Computed values

- In₂SnS [I4̄2d]: GGA-PBEsol formation enthalpy -0.19 eV/atom